CrO6TeZn in P-31c
functional: r²SCAN
unsigned on-site spin magnetic moment (Cr, w/ SOC): 1.67 μB
total spin magnetic moment with spin-orbit coupling: 2.00 μB per formula unit